crystal, space group, case, observed, theory, result
RbGeCl3, R3m, -, -, r2SCAN, net magnetic moment 0.00 μB/atom
monoclinic TiO2, "P2/m, no. 10", -, "TiO2 (phase not stated): refractive index = 2.7; TiO2 (rutile, P42/mnm): size of the birefringence = 0.287 (visible)", "r²SCAN, of the electrons alone, at long wavelengths", refractive index 2.524; birefringence 0.312
orthorhombic AgRb2As, "Cmcm, no. 63", start: r²SCAN, -, G0W0@r²SCAN, least direct gap by G0W0 from r2SCAN 2.16 eV; excess of the least direct gap over the band gap by G0W0 from r2SCAN 0.00 eV
NaCaTi2SiO6(PO4), C2, -, -, r2SCAN, bulk modulus 118 GPa